Q: What does r²SCAN give for geikielite (MgTiO3) [R-3]?
A: The lowest optical phonon frequency at Γ (imaginary shown as negative) is 226.9 cm⁻¹, the lattice thermal conductivity (κxx + κyy + κzz)/3 at 300 K is 12.35 W/m·K, the basal-plane (⊥ c) lattice thermal conductivity at T = 300 K is 12.70 W/m·K, the κL,c(300 K) is 11.65 W/m·K and the orientation-averaged phonon thermal conductivity at 300 K for isotopically pure material is 12.49 W/m·K.
In experiments on it, the thermal conductivity is 6.7 W/(m K) (ceramic, 298 K, 1.7% porosity) and the thermal conductivity is 7.53 W/(m K) (commercial dielectric ceramic grade).

Q: What does MACE-MPA-0 (machine-learned potential) give for the yttrium copper oxide Y2CuO2 [No. 139]?
A: The lowest optical phonon frequency at Γ (imaginary shown as negative) is 45.74 cm⁻¹.

Task: estimate the MACE-MPA-0 (machine-learned potential) result for the lanthanum copper sulfide LaCuS2 [No. 51].
Answer: lowest optical phonon frequency at Γ (imaginary shown as negative) -41.46 cm⁻¹

Task: estimate the r²SCAN result for CV2 [No. 164] (+3.6% shear strain between [0001] and [1-100]).
Answer: lowest optical phonon frequency at Γ (imaginary shown as negative) 193.8 cm⁻¹